DFT results

TPSS predicts that a C-on-B substitution in AlB2-type molybdenum diboride (1 in 16) (remark: doubtful: it includes the strain energy of another functional's geometry) has a substitution energy E_sub of 2.0 eV.

DFT (r2SCAN) predicts that a neutral As monovacancy (site 1 of 3) in GaIn6P4As3 in No. 8 (28-atom cell, from the pure elements) has a defect formation energy of 3.0 eV.

GW (G0W0 from HSE06) gives Bi2ZnO6 in No. 162 a theoretical largest energy gap near the Fermi level of 1.317 eV and a theoretical occupied-unoccupied gap of 1.317 eV. As measured, Bi2ZnO6 (P42/mnm) has an optical gap of 1.7 eV (diffuse reflectance).

hybrid DFT (HSE06) gives the (010) facet of fergusonite gadolinium tantalate in No. 15 (11.0 Å film) an ionisation energy of 8.1 eV.